monoclinic HfO2(-111) hydroxylated to 2.3 OH/nm² at terminal sites and 2.3 OH/nm² at bridging sites, reaction O-H* + HfCl4 → O-HfCl3* + HCl at a full inhibitor layer of butanethiol (bound by BuSH + OH* → C4H9S* + H2O; 3.8 per nm²), lateral cell area: 1.31 nm²
functional: HSE06-D3(BJ)//r2SCAN+rVV10
remark: not checked against measurements; from a constrained structure, not a true saddle; the true top may be higher
ΔE‡ relative to the separated reactants: 0.39 eV
barrier height measured from the adsorbed state: 1.72 eV
inhibitor-induced shift in transition-state energy (inhibited minus uninhibited surface, each at its best site): 3.05 eV

bare Cu(111) surface, reaction AlHMe2 → AlMe2* + H* (AlHMe2 = hydridodimethylaluminium) at a full inhibitor layer of aniline (bound by aniline → C6H6N* + ½ H2; 5.4 per nm²), lateral cell area: 1.48 nm²
functional: optB88-vdW//r2SCAN+rVV10
remark: not checked against measurements; includes a rearrangement of the surface; other bonds change too; the inhibitors move aside, over an unknown barrier
E(adsorbed products) − E(separated reactants): -0.06 eV

amorphous SiO2 with 4.1 OH per nm², reaction O-H* + NiCp2 → O-Ni(C5H5)* + CpH (NiCp2 = bis(cyclopentadienyl)nickel) at a full inhibitor layer of (dimethylamino)trimethylsilane (bound by SiMe3(NMe2) + H* → SiC3H9* + C2H7N; 2.8 per nm²), less one molecule per cell,, 1.45 nm² cell, gas at 10 Pa
functional: transition-state theory on rev-vdW-DF2//r2SCAN+rVV10
remark: not checked against measurements; one patch of a glass that a learned potential made; the slab has a lower form; with estimated vibrations
Arrhenius activation energy for reaction from the adsorbed state (250 °C): 1.29 eV
common logarithm of the forward reaction rate coefficient (per second, from the adsorbed state) at 250 °C: -0.7
log10(k_−1/s⁻¹) for the reverse step at 250 °C: 2.7
kB T² d ln k_des/dT for the gaseous product at 250 °C: 0.94 eV
log10(k_des/s⁻¹) of the gaseous product at 250 °C: 7.6
log10 of the reaction probability at 250 °C: -11.8

bare Ru(10-10), reaction Hf(NMe2)4 → Hf(NMe2)3* + NMe2* (Hf(NMe2)4 = tetrakis(dimethylamido)hafnium), 0.92 nm² cell
functional: r2SCAN+rVV10
remark: not checked against measurements; its electronic state is in doubt; r2SCAN+rVV10's magnetism here may be an artefact
reaction energy to the adsorbed products relative to the separated reactants (annealed surface): -4.58 eV

bare W(110) surface, reaction Hf(NMe2)4 → Hf(NMe2)3* + NMe2* (Hf(NMe2)4 = tetrakis(dimethylamido)hafnium) at a full inhibitor layer of dichlorodimethylsilane (bound by SiMe2Cl2 → SiC2H6* + 2 Cl*; 2.0 per nm²), 1.48 nm² supercell, gas pressure 10 Pa
functional: transition-state theory on rev-vdW-DF2//r2SCAN+rVV10
remark: not checked against measurements; the inhibitors move aside, over an unknown barrier; the product can fall back, so it assumes a further step that takes 1 s; with estimated vibrations
log10 of the net turnover frequency in s⁻¹ at 150 °C, neglecting competing reactions: -10.1
log10 of the net turnover frequency in s⁻¹ at 250 °C, neglecting competing reactions: -11.6
log10 of the net turnover frequency in s⁻¹ at 350 °C, neglecting competing reactions: -12.9

bare (100) face of TiN, reaction AlHMe2 → C2H6Al* + H* (by C-H scission, on the surface's metal atoms; AlHMe2 = hydridodimethylaluminium) at a full inhibitor layer of aniline (bound by aniline → C6H6N* + ½ H2; 4.5 per nm²), 1.78 nm² supercell, gas pressure 10 Pa
functional: transition-state theory on r2SCAN+rVV10
remark: not checked against measurements; an unconfirmed saddle; with estimated vibrations
log10 of the frequency factor for reaction of the adsorbed molecule in s⁻¹ at 250 °C: 13.2
common logarithm of the forward reaction rate coefficient (per second, from the adsorbed state) at 250 °C: -9.3